Simulation summary

When the reaction O-H* + SiH4 → O-SiH3* + H2 (first ligand exchange) on amorphous SiO2 with 4.1 OH per nm² (1.45 nm² cell) is calculated with HSE06-D3(BJ)//r2SCAN+rVV10 (remark: r2SCAN+rVV10 missed its lab check on barriers; one patch of a glass that a learned potential made), the activation energy with respect to the adsorbed reactant is 1.64 eV, the transition-state energy relative to the separated reactants is 1.23 eV, the barrier for the back reaction of the adsorbed products is 2.07 eV and the ΔE‡_overall, largest rise from any state to a subsequent one, desorption step included is 1.64 eV.
When the reaction Si-H* + HfCl4 → Si-Cl* + HfHCl3 on Si(100)-(2×1), with one H on each dimer atom (1.18 nm² cell) is calculated with HSE06-D3(BJ)//r2SCAN+rVV10 (remark: r2SCAN+rVV10 missed its lab check on barriers), the energy barrier with respect to the adsorbed state is 1.15 eV and the transition-state energy relative to the separated reactants is 0.46 eV.
We ran PBE0-D3(BJ) on r2SCAN+rVV10 geometries on the reaction Si-N + H2 → Si-H + H-N of one molecule with one Si-N bond in amorphous SiBCN with 8% H (modelled as Si28B24N54C8H10) (at the bond with the lowest transition state found) (remark: barely checked against measurements; the glass is a bond-switching model; this glass's gap and easiest reactions may be those of defects; probably about 0.2 eV too low, to judge by coupled cluster on molecules; the molecule may have easier ways to react) and found that its barrier height from the molecule's lowest-energy configuration adjacent to the bond is 0.85 eV.
When the reaction F* + RuO4 → RuO4F* (bound by one of its O in the place of that F) on a-HfO2 surface covered with fluorine at 6.7 atoms/nm² (supercell area of 1.19 nm²) is calculated with optB88-vdW//r2SCAN+rVV10 (remark: r2SCAN+rVV10 missed its lab check on barriers; one patch of a glass that a learned potential made; the slab has a lower form), the energy barrier with respect to the adsorbed state is 1.68 eV and the transition-state energy relative to the separated reactants is 0.71 eV.